{"formula": "Ca2MgCl6", "sg": "C2/m, #12", "xc": "r²SCAN+rVV10", "ΔH_f [eV/atom]": -2.58}
{"formula": "VPt2N", "sg": "R3m", "xc": "r2SCAN", "calculated density [g/cm^3]": 15.63, "energy relative to competing phases [meV per atom]": 81, "E_coh per atom [eV/atom]": 5.80, "N(E_F) [per eV per atom]": 0.84}
{"formula": "PbCdI4", "sg": "I41/a, #88", "xc": "HSE06", "calculated bandgap energy [eV]": 3.12}
{"formula": "ordered Mg0.6Cd0.4S", "sg": "I-4m2, #119", "xc": "HSE06", "calculated direct band gap [eV]": 3.14, "calculated band gap with SOC [eV]": 3.12}
{"formula": "K2(NO2)(NO3)", "sg": "P21/m, #11", "xc": "HSE06", "calculated bandgap energy [eV]": 4.51}
{"formula": "La3N4H3", "sg": "P2, #3", "xc": "r2SCAN", "net magnetic moment μ [Bohr magnetons per atom]": 0.00}
{"formula": "zinc hexafluorostannate", "sg": "Fm-3m, #225", "xc": "r²SCAN+rVV10", "net magnetic moment μ [Bohr magnetons per atom]": 0.00}
{"formula": "MgInAl2AsSe4", "sg": "P1, #1", "xc": "r²SCAN+rVV10", "net magnetic moment μ [Bohr magnetons per atom]": 0.00}
{"formula": "Nb3O7", "sg": "C2/m", "xc": "r2SCAN", "calculated density [g/cm^3]": 4.65, "energy relative to competing phases [meV per atom]": 2, "E_coh per atom [eV/atom]": 6.78, "N(E_F) [per eV per atom]": 0.21}
{"formula": "Sm3BCN4", "sg": "Imm2, #44", "xc": "r2SCAN", "remark": "4f levels left out", "calculated bandgap energy [eV]": 0.00}
{"formula": "CrTi2N3", "sg": "P4/nmm, #129", "case": "(112) surface", "xc": "r2SCAN", "surface energy per unit area [J/m²]": 1.90}
{"formula": "Ru3Ge", "sg": "C2/m, #12", "xc": "LDA", "shear modulus [GPa]": 141, "modulus of elasticity in tension [GPa]": 365}
{"formula": "potassium sodium niobate", "sg": "P4mm, #99", "case": "(210) surface", "xc": "r2SCAN", "surface energy per unit area [J/m²]": 1.04}
{"formula": "Rb2CuNbTe4", "sg": "Fddd, #70", "xc": "r²SCAN+rVV10", "⟨γ⟩_Wulff [J/m²]": 0.24, "largest {hkl} Wulff area fraction [%]": 42, "flatness of the Wulff construction": 1.27, "elongation of the equilibrium morphology": 2.03, "Wadell sphericity of the Wulff polyhedron": 0.82, "formation energy E_f of 5 nm NPs [eV/atom]": -0.694}
{"formula": "V3N2", "sg": "R-3c", "case": "(11-26) surface", "xc": "r2SCAN", "vacuum work function [eV]": 3.81}
{"formula": "ruthenium dioxide", "sg": "I4/m, #87", "xc": "r2SCAN", "highest magnetic moment on any atom [μ_B]": 0.80, "magnetic polarization J [T]": 0.00, "energy advantage of parallel spin alignment over the best alternative arrangement [meV per magnetic atom]": -59}
{"formula": "RbAuTiO3", "sg": "Imma, #74", "xc": "HSE06", "cell volume per atom [Å³ per atom]": 25.0}
{"formula": "LiHf8Ti16C16S12", "sg": "R3m, #160", "case": "(0001) surface, slab: large", "xc": "r2SCAN", "energy of hydrogen adsorption with the regularized-restored SCAN (r²SCAN) functional [eV]": -0.14}
{"formula": "KNaBa3Al6O12", "sg": "R-3m", "xc": "r2SCAN", "calculated density [g/cm^3]": 3.03, "E_coh per atom [eV/atom]": 5.77}
{"formula": "Ta22TlGa5SnC16", "sg": "P3m1, #156", "xc": "r2SCAN", "ρλ [10⁻¹⁶ Ω m²]": 27.7, "resistivity times electron mean free path along the axis where the product is smallest [10⁻¹⁶ Ω m²]": 19.3, "resistivity–mean free path product along the least favorable axis [10⁻¹⁶ Ω m²]": 204.6, "degree of current spin polarization (negative when minority-spin dominated) [%]": 0.00}
{"formula": "hexagonal Ni3In", "case": "no spin", "xc": "r²SCAN+rVV10", "calculated density [g/cm^3]": 9.68, "E_coh per atom [eV/atom]": 4.40, "N(E_F) [per eV per atom]": 1.509}
{"formula": "Rb3SbTe4", "sg": "Pnma, #62", "case": "(010) surface", "xc": "r²SCAN+rVV10", "surface energy per unit area [J/m²]": 0.23}
{"formula": "Ti2Si", "sg": "Pnma", "xc": "r2SCAN", "ΔH_f [eV/atom]": -0.66}
{"formula": "Fe2TcIn", "sg": "I4/mmm, #139", "xc": "a learned potential, on slabs that it relaxed and DFT didn't", "area-weighted surface energy of the Wulff shape (MLIP-relaxed slabs, no DFT relaxation) [J/m²]": 1.77, "relative area of the predominant {hkl} family on the equilibrium crystal shape (ECS), from MLIP-optimized slabs without DFT reoptimization [%]": 43, "equilibrium crystal shape (ECS) flatness (slabs relaxed by ML potential, not DFT)": 1.71, "Wulff shape elongation (MLIP-relaxed slabs, no DFT relaxation)": 1, "Wulff particle sphericity Ψ (surface slabs relaxed by a machine-learning force field, not DFT)": 0.88}